Formula & Symmetry & Theory & N(E) within ~0.2 eV of EF [states/eV per atom] & Hill shear modulus [GPa] & Young's modulus (Voigt–Reuss–Hill average) [GPa] & Elastic modulus C11 [GPa] & Elastic modulus C12 [GPa] & Elastic modulus C44 [GPa] \\
\hline
rock-salt ScN & Fm-3m & PBE & 0.021 & 157.3 & 373.7 & 390.2 & 104.0 & 167.6 \\